* chalcopyrite zinc tin antimonide: vdW-DF-C09 calculated bandgap 0.0 eV; vs measured: band gap 0.4 eV (chalcopyrite, 298 K)
* BaBF5 [Pmn2_1], biaxially strained by +1.5% in the (001) plane: PET-OMat-S+D3(BJ) (machine-learned potential) average volume per atom 14 A^3/atom